Calculated properties

* a-InGaZnO4 (6.9 OH/nm²), O atom (bonded to 2 O) of intact adsorbed O3, coverage = 0.86/nm2: PBEsol ΔSCF on r2SCAN+rVV10 geometries (remark: not checked against measurements; one small patch, and a learned potential made the glass; the surface is metastable, as it has a lower form; a bond of the surface opens; less sure, as electrons probably drifted into a level that the hole pulls down) core-level O 1s binding-energy shift (relative to O bonded to 2 O in gaseous O3) -7.55 eV
* orthorhombic Hf0.5Zr0.5O2(100) film on an amorphous SiO2 substrate, O atom (bonded to 2 Si at 1.62 Å with an angle of 122°; 6.2 Å into the amorphous SiO2 from the interface) in a stack: HSE06 ΔSCF (remark: atoms' shifts narrowly missed their lab check; one small model of the interface; the alloy is an ordered stand-in; includes this model's interface dipole) O 1s core-level shift relative to the mean binding energy inside orthorhombic Hf0.5Zr0.5O2 1.75 eV
* cubic Y2O3 (space group Ia-3), Zr on Y's site, charge +1, on the Y site with 6 O at 2.25 to 2.33 Å, atom: O with 1 Zr at 2.11 Å and 3 Y at 2.32 to 2.39 Å, 2.1 Å from the defect: HSE06 ΔSCF on r2SCAN geometries (remark: such values missed their lab check) O 1s core-electron binding energy shift (ΔCEBE) relative to the pristine lattice 0.63 eV
* bixbyite In2O3 (space group No. 206), gallium-vacancy pair (Ga_In–V_O), charge +2, on the In site with 6 O at 2.13 to 2.23 Å, atom: O with 1 Ga at 1.96 Å and 3 In at 2.14 to 2.41 Å, 2.0 Å from the defect: PBEsol ΔSCF on r2SCAN geometries (remark: such values missed their lab check) O 1s core-electron binding energy shift (ΔCEBE) relative to the pristine lattice 1.00 eV
* SiO2 on (001)-oriented Si, O atom (bonded to 2 Si at 1.63 to 1.65 Å with an angle of 136°; 2.8 Å from the defect's centre; 1.9 Å into the amorphous SiO2 from the interface) at a Si dangling bond (backed by three O) with added SH (charge 0; 3.3 Å into the amorphous SiO2 from the interface) in a stack: r2SCAN ΔSCF on HSE06 geometries (remark: atoms' shifts narrowly missed their lab check; one small model of the interface) O 1s BE shift (reference: mean peak position inside the amorphous SiO2, defect absent) -0.47 eV
* amorphous mixed oxide of indium, gallium and zinc in the atomic proportions 1:1:4, O atom (of a hydroxyl; neighbours Zn at 1.99 Å (which has 4 O), Zn at 2.04 Å (5 O), Zn at 2.14 Å (5 O); H at 0.984 Å; 0.98 Å from the defect) at interstitial H (charge +1; as a hydroxyl; nearest metals Zn at 2.3 Å, Zn at 2.4 Å, Zn at 2.4 Å, Zn at 2.6 Å and Zn at 2.7 Å): HSE06 ΔSCF on r2SCAN geometries (remark: a learned potential made the glass; includes a lasting rearrangement of the glass; without the cell's charged background, about 0.2 eV higher per unit of positive charge) O 1s core-level shift (CLS) from the mean O binding energy in the pristine film 1.24 eV
* a-InGaO (In:Ga = 3:1), O atom (neighbours Ga at 1.81 Å (which has 4 O), In at 2.06 Å (5 O), In at 2.37 Å (6 O); 2.35 Å from the defect) at interstitial H (charge -1; as H on metal; nearest metals In at 1.8 Å, In at 2.0 Å, Ga at 2.8 Å, In at 3.0 Å and Ga at 3.1 Å): LAK ΔSCF on r2SCAN geometries (remark: not checked against measurements; a learned potential made the glass; usually not the lowest form at this charge; without the cell's charged background, about 0.2 eV higher per unit of positive charge) O 1s core-level shift (CLS) from the mean O binding energy in the pristine film -0.57 eV
* amorphous In-Ga-Zn oxide (In:Ga:Zn = 5:1:6), O atom (neighbours Ga at 1.86 Å (which has 4 O), Zn at 1.99 Å (4 O), Zn at 1.99 Å (4 O), In at 2.24 Å (6 O)), defect-free, quenched sample 3: r2SCAN ΔSCF (remark: not checked against measurements; a learned potential made the glass) O 1s core-level shift (CLS) from the mean O binding energy in the pristine film 0.25 eV